Calculated properties

Crystal & Symmetry & Theory & Result \\
\hline
Tl3La2HoSe6 & C2/m, No. 12 & r²SCAN+rVV10 & shortest Ho–Se distance 2.86 angstrom; shortest La–Se distance 3.00 angstrom; shortest Tl–Se distance 3.28 angstrom \\
Fr2CuH3 & C2/c & r2SCAN & shortest Cu–H distance 1.61 angstrom; shortest Fr–H distance 3.19 angstrom \\
CaFe2Ga2C & P4/mmm, No. 123 & r2SCAN & shortest Fe–C distance 1.95 angstrom; shortest Fe–Ga distance 2.50 angstrom; shortest Ca–C distance 2.83 angstrom \\
Y4IrIn3 & P4/mmm, No. 123 & r2SCAN & shortest Y–Ir distance 2.96 angstrom; shortest Y–In distance 3.26 angstrom \\
Zr4AuInN2 & P-6m2, No. 187 & r2SCAN & shortest Zr–N distance 2.27 angstrom; shortest Zr–Au distance 2.94 angstrom; shortest Zr–In distance 3.12 angstrom \\
Sr2Pd4AgSn3 & P-4m2 & r2SCAN & shortest Pd–Sn distance 2.63 angstrom; shortest Pd–Ag distance 2.72 angstrom; shortest Sr–Pd distance 3.47 angstrom \\
Rb2KCrOF5 & Fmm2, No. 42 & r²SCAN+U & shortest Cr–O distance 1.68 angstrom; shortest Cr–F distance 1.88 angstrom; shortest K–F distance 2.50 angstrom; shortest Rb–F distance 3.04 angstrom \\
LaCuAl4Ge2 & R-3m, No. 166 & r2SCAN & shortest Cu–Al distance 2.45 angstrom; shortest Al–Ge distance 2.57 angstrom; shortest La–Ge distance 3.08 angstrom \\
RaMn2As2 & I4/mmm, No. 139 & r²SCAN+rVV10 & shortest Mn–As distance 2.55 angstrom; shortest Ra–As distance 3.55 angstrom \\
Sc2HfZr4 & R3m, No. 160 & r2SCAN & shortest Hf–Zr distance 3.12 angstrom; Zr–Zr nearest-neighbor distance 3.17 angstrom; shortest Sc–Zr distance 3.18 angstrom \\
Na3Au(S2O3)2·2H2O & P21/c, No. 14 & r2SCAN & shortest H–O distance 0.97 angstrom; shortest S–O distance 1.47 angstrom; S–S nearest-neighbor distance 2.07 angstrom; shortest Au–S distance 2.28 angstrom; shortest Na–O distance 2.33 angstrom \\
Rb3LuF6 & C2/m & r2SCAN & shortest Lu–F distance 2.13 angstrom; shortest Rb–F distance 2.71 angstrom \\